{"formula": "CoNi4", "sg": "No. 87", "xc": "PBEsol", "remark": "without LO-TO splitting", "highest-frequency Γ mode without LO–TO splitting [cm⁻¹]": 276}
{"formula": "Al5AsSb4", "sg": "Imm2", "xc": "PBEsol", "remark": "without LO-TO splitting", "highest-frequency Γ mode without LO–TO splitting [cm⁻¹]": 337}
{"formula": "NbCuAl", "sg": "No. 107", "xc": "PET-OMat-S (machine-learned potential)", "remark": "without LO-TO splitting", "highest-frequency Γ mode without LO–TO splitting [cm⁻¹]": 311}
{"formula": "Ti2TaCo3", "sg": "No. 123", "xc": "EAM (force field)", "remark": "doubtful: it relaxed to a cell whose proportions differ from the given one's by over 8%; without LO-TO splitting", "highest-frequency Γ mode without LO–TO splitting [cm⁻¹]": 296}
{"formula": "In2Ga2N3As", "sg": "Cm", "xc": "r²SCAN", "remark": "without LO-TO splitting", "highest-frequency Γ mode without LO–TO splitting [cm⁻¹]": 560}
{"formula": "Ti6Ta2Mo", "sg": "No. 147", "xc": "EAM (force field)", "remark": "doubtful; without LO-TO splitting", "highest-frequency Γ mode without LO–TO splitting [cm⁻¹]": 283}
{"formula": "Ti2Pt3Cu3", "sg": "No. 155", "xc": "EAM (force field)", "remark": "without LO-TO splitting", "highest-frequency Γ mode without LO–TO splitting [cm⁻¹]": 280}
{"formula": "ordered ReS0.5SeTe0.5", "sg": "No. 2", "xc": "PET-OMat-S+D3(BJ) (machine-learned potential)", "remark": "without LO-TO splitting", "highest-frequency Γ mode without LO–TO splitting [cm⁻¹]": 440}
{"formula": "MgAs2O6", "sg": "P-31m", "xc": "PBEsol", "remark": "without LO-TO splitting", "highest-frequency Γ mode without LO–TO splitting [cm⁻¹]": 728}
{"formula": "TiCoAl4", "sg": "No. 38", "xc": "EAM (force field)", "remark": "without LO-TO splitting", "highest-frequency Γ mode without LO–TO splitting [cm⁻¹]": 309}
{"formula": "Ta5Mo2", "sg": "No. 139", "xc": "EAM (force field)", "remark": "without LO-TO splitting", "highest-frequency Γ mode without LO–TO splitting [cm⁻¹]": 205}
{"formula": "ordered Hf0.5Zr0.5Ga", "sg": "No. 109", "xc": "MACE-MPA-0 (machine-learned potential)", "remark": "without LO-TO splitting", "highest-frequency Γ mode without LO–TO splitting [cm⁻¹]": 209}